Computed values

Within RPBE, one Bi adatom at the triangular-microfaceted B step of the Ru(0001) surface (remark: the same calculation in r2SCAN+rVV10 missed its lab check on metal adatoms) is found to have an Ead at the lower side of the step edge (isolated-atom reference, negative = stable) of -4.029 eV.